Computed values

## Cu2ZnSiS4 (space group Pmn21), Sb substituting for Cu, 1 in 8
r2SCAN+D3(BJ)+SOC results
calculated widest gap in the density of states around E_F: 1.090 eV
calculated energy of the lowest unoccupied state relative to the highest occupied state: 1.090 eV
experiment: undoped Cu2ZnSiS4 (wurtz-stannite, Pmn21): band gap 2.99 eV (indirect, E perpendicular to c, extrapolated to 0 K)

## tetragonal MgSc4Ag (space group P4/mmm, No. 123), (110) slab, d_slab = 9.2 Å
HSE12 results
remark: doubtful: it includes the strain energy of another functional's geometry
surface energy per unit area: 1.04 J/m^2